HSE06 predicts that the Hf-Si pair (HfAl–SiAl) in alpha-Al₂O₃ (space group R3̄c) (remark: Hf_Al–Si_Al(-4) can rearrange into a lower defect; some electrons of Hf_Al–Si_Al(-4) may be the host's own) has a trap level Et − Ev (-2/-4) of 7.84 eV and a trap depth Ec − Et (-2/-4) of 0.27 eV.

r2SCAN+rVV10 with HSE06 band edges predicts that substitutional Nb on the Sn site (NbSn) in SnZnSbAs (space group Cc) (in the growth that favours it most) has a formation energy at the VBM for charge state +1 of 2.45 eV, a formation energy at the VBM for charge state 0 of 2.34 eV, a formation energy at the VBM for charge state -1 of 2.67 eV and a formation energy at the VBM for charge state -2 of 4.06 eV.

r2SCAN+rVV10 gives the (001) surface of DyScSb (space group P4/nmm) (ending in Dy over Sb) an E_surf of 1.02 J m⁻².

r2SCAN predicts that a (010)-oriented SnBa surface (space group Cmcm) (outermost layer Ba, subsurface Sn) has a work function Φ of 1.75 eV.

r2SCAN with HSE06 band edges gives substitutional Mg on the Sc site (MgSc) in Sc₂Pr₂BaO₇ (space group P4₂/mnm) (remark: 4f levels left out) a trap level Et − Ev (0/-1) of 0.85 eV and a trap depth Ec − Et (0/-1) of 4.33 eV.

RPA+ on r2SCAN's orbitals gives diffusion of interstitial vanadium in monoclinic ZrO₂ (net charge +5) (remark: this method missed its lab check) a barrier height for migration in the [1 0 1] direction of 2.18 eV.

r2SCAN with HSE06 band edges gives antisite Ag on the Sr sublattice (AgSr) in AgSrAsO₄ (space group Cmcm) (remark: further charges may be stable) a ZPL energy for electron capture by the 0 charge state of 1.74 eV, an E_rel (e⁻ capture at q = 0) of 0.96 eV, a mean phonon energy of the q → q − 1 electron-capture transition with q = 0 of 52 meV, a classical NMP barrier (e⁻ capture, initial charge state 0) of 0.16 eV, a vertical emission energy for radiative electron capture by the 0 state of 0.78 eV and a luminescence band width at 300 K for capture of an electron by the defect with charge 0 of 0.60 eV.

r2SCAN+rVV10 with HSE06 band edges gives substitutional vanadium on the Zn site in ordered ZnTe₀.₅Se₀.₅ (space group P3m1) (site 1b at 1/3 2/3 0.47) a ZPL energy for electron capture by the +1 charge state of 0.82 eV, an E_rel (e⁻ capture at q = +1) of 0.27 eV, a mean phonon energy of the q → q − 1 electron-capture transition with q = +1 of 17 meV, a lower bound to the Huang-Rhys S factor for electron capture at a centre in charge state +1 of 15.8, a classical NMP barrier (e⁻ capture, initial charge state +1) of 0.28 eV and a vertical emission energy for radiative electron capture by the +1 state of 0.55 eV.

HSE06 gives a (101̄)-oriented Cs₂RbCoC₆N₆ surface (space group P2₁/c) (outermost layer N (out of CN₂), subsurface CN (out of CN₂) and N, from the bulk band edges) a CBM depth below vacuum of 1.80 eV.

r2SCAN+rVV10 with HSE06 band edges gives a missing In atom (VIn) in In₂AgPSe₂ (space group I4̄m2) (remark: further charges may be stable) a trap level Et − Ev (+1/-1) of 0.39 eV and a trap depth Ec − Et (+1/-1) of 0.46 eV.

r2SCAN+rVV10 with HSE06 band edges gives a H interstitial defect (Hᵢ) in CdCu₂GeTe₃S (space group Cm) (remark: further charges may be stable) a trap level Et − Ev (+1/-1) of 0.72 eV and a trap depth Ec − Et (+1/-1) of 0.04 eV.

r2SCAN with HSE06 band edges predicts that interstitial H in Bi14O16(SeO4)5 (space group C2) has a trap level Et − Ev (+1/-1) of 2.12 eV and a trap depth Ec − Et (+1/-1) of 1.74 eV.

r2SCAN with HSE06 band edges predicts that GaBeCuSe₃ (space group Cm) has a p-type Fermi-level pinning energy relative to the valence band maximum of -0.22 eV and an n-type pinning energy below the conduction band minimum of 0.91 eV.

r2SCAN with HSE06 band edges gives antisite Si on the Zr sublattice (SiZr) in ZrK₂Si₃O₉ (space group P6₃/m) a ZPL energy for electron capture by the +1 charge state of 5.27 eV, an E_rel (e⁻ capture at q = +1) of 1.75 eV, a mean phonon energy of the q → q − 1 electron-capture transition with q = +1 of 86 meV, a lower bound to the Huang-Rhys S factor for electron capture at a centre in charge state +1 of 20.5, a classical NMP barrier (e⁻ capture, initial charge state +1) of 1.76 eV and a vertical emission energy for radiative electron capture by the +1 state of 3.51 eV.

r2SCAN with HSE06 band edges predicts that Dy on Ag's site in Dy3AgGeS7 (space group P63) (in the growth that favours it most) (remark: further charges may be stable) has a formation energy at the VBM for charge state +2 of -1.07 eV and a formation energy at the VBM for charge state 0 of 3.52 eV.

HSE06 predicts that a missing Mg atom (VMg) in ordered Mg₀.₁₂₅Zn₀.₈₇₅Se (space group F4̄3m) (remark: further charges may be stable) has a trap level Et − Ev (-1/-2) of 0.85 eV and a trap depth Ec − Et (-1/-2) of 1.64 eV.

r2SCAN predicts that a (010)-oriented Al₂Cs₂As₂O₇ surface (space group Imm2) (outermost layer Cs₂O, subsurface AlO, from the bulk band edges) has an ionization energy of 3.95 eV.

r2SCAN gives a (100)-oriented melilite-type ZnBa₂Ge₂OS₆ surface (outermost layer S, subsurface Ba) an offset of occupied surface levels above the VB edge of 0.60 eV and a direction-averaged surface stress (tensile positive) of 0.9 N/m.

HSE06 gives the B-N pair (BSi–NO) in hafnon (HfSiO₄) (remark: B_Si–N_O(+4) has rearranged away from the named sites) a trap level Et − Ev (+4/+3) of 1.11 eV and a trap depth Ec − Et (+4/+3) of 6.13 eV.

r2SCAN with HSE06 band edges gives substitutional N on the Se site (NSe) in Pt₂TlSe₃ (space group P3̄m1) (in the growth that favours it most) a defect formation enthalpy with the Fermi energy at midgap of 3.27 eV.

r2SCAN gives a neutral missing B atom (VB) in MgB₇ (space group Imma) (site 8h at 0 0.08 0.18, B-rich) a defect formation energy of 3.41 eV.

r2SCAN+rVV10 with HSE06 band edges predicts that S on Ge's site in GeS2 (space group P42/nmc) has a number of unpaired electrons per defect of charge +2 of 0.00, a number of unpaired electrons per defect of charge +1 of 1, a number of unpaired electrons per defect of charge 0 of 0.00, a number of unpaired electrons per defect of charge -1 of 1 and a number of unpaired electrons per defect of charge -2 of 0.00.

r2SCAN with HSE06 band edges gives a H interstitial defect (Hᵢ) in CaO₂ (space group C2/c) a trap level Et − Ev (+1/0) of 1.15 eV, a trap depth Ec − Et (+1/0) of 4.15 eV, a trap level Et − Ev (0/-1) of 1.64 eV and a trap depth Ec − Et (0/-1) of 3.67 eV.

DD-RSH-CAM gives substitutional N on the O site (NO) in PbNaB₅O₉ (space group P2₁/c) (site 4e at 0.43 0.63 0.73) a trap level Et − Ev (+3/+2) of 0.77 eV, a trap depth Ec − Et (+3/+2) of 7.08 eV, a trap level Et − Ev (+2/+1) of 2.06 eV, a trap depth Ec − Et (+2/+1) of 5.79 eV, a trap level Et − Ev (+1/0) of 2.09 eV and a trap depth Ec − Et (+1/0) of 5.76 eV.

r2SCAN predicts that a random alloy of Y4.5Sc1.5WO12 (space group R-3) has an atomic volume of 13.0 Å³ per atom.

HSE06 predicts that a (210)-oriented rock-salt SrO surface (outermost layer a half-occupied layer of SrO, subsurface SrO, from the bulk band edges) has a CBM depth below vacuum of -0.27 eV. Experiment gives SrO (Fm-3m) an electron affinity of 1 eV.

r2SCAN+U predicts that a (0001)-oriented ordered Ba₀.₅Sr₀.₅Fe₂O₄ surface (space group P3̄1m) (outermost layer a half-occupied layer of BaO₂, subsurface 2 Fe) has an atom-projected moment m of the Fe atoms closest to the surface of 3.62 μ_B.

r2SCAN gives a (010)-oriented NdP₃O₉ surface (space group C222₁) (outermost layer 2 O, subsurface 2 P) (remark: 4f levels left out) a calculated surface gap of 4.82 eV.

r2SCAN+rVV10 with HSE06 band edges gives substitutional Ga on the Ge site (GaGe) in Ge₃TeSe₂ (space group P3m1) (site 1c at 2/3 1/3 0.68, in the growth that favours it most) a defect formation enthalpy with the Fermi energy at midgap of 0.51 eV.

r2SCAN+rVV10 with HSE06 band edges gives a missing Ga atom (VGa) in GaCd₂AgSe₄ (space group I4̄2m) (remark: further charges may be stable) a ZPL (h⁺ capture at q = -1) of 0.79 eV, a lattice relaxation energy for hole capture by the -1 charge state of 0.43 eV, a mean phonon energy of the q → q + 1 hole-capture transition with q = -1 of 4 meV, a Huang–Rhys factor S (lower bound, hole capture, q = -1) of 113.9, a classical activation energy for non-radiative capture of a hole by the defect with charge -1 of 0.07 eV and a vertical emission energy for radiative hole capture by the -1 state of 0.36 eV.

r2SCAN predicts that a (111)-oriented B2 BeRh surface (outermost layer Be, subsurface Rh) has a work function Φ of 4.81 eV.

DD-RSH-CAM predicts that substitutional F on the O site (FO) in Zn₃O₉S₂ (space group P2₁/m) (site 2e at 0.13 0.25 0.01) has a trap level Et − Ev (+1/-1) of 6.42 eV and a trap depth Ec − Et (+1/-1) of 1.92 eV.